Computed values

compound & space group & system & method & remark & result \\
\hline
OsTeSe & P2/m & - & PET-MAD-S 1.6 (machine-learned potential) & - & volume 21 Å³ per atom \\
YScSe2 & R3m & neutral H_i defect, 28-atom cell, μ_i = μ_i(pure element) & r2SCAN & - & formation energy -0.7 eV \\
Y2ScIn3Se6 & C2/m & Cd_In defect (site 2 of 2), 1 of 12 replaced & MS1 & doubtful: it includes the strain energy of another functional's geometry & substitution energy 0.7 eV \\
In4AlP2Sb3 & Cm & (010)-oriented surface, thickness t = 4.4 Å & HSE06 & - & ionization energy 5.5 eV \\
Ga3B2P5 & R3m & - & HSE06 & - & computed widest gap near the Fermi level 1.373 eV; computed gap between filled and empty levels 1.373 eV \\
La3AuGa2 & P4/mmm & (110)-oriented surface, thickness t = 7.9 Å & rMS-RPBEl & - & density of states within about 0.2 eV of the Fermi level 0.969 states/eV per atom \\
CsAuSe3 & C2/c & (001) surface, 7.1 Å film & HSE06 & - & electron affinity 3.0 eV \\
Ir2ZnAl & Fm-3m & (110)-oriented surface, thickness t = 12.7 Å & HSE06 & - & work function 4.9 eV \\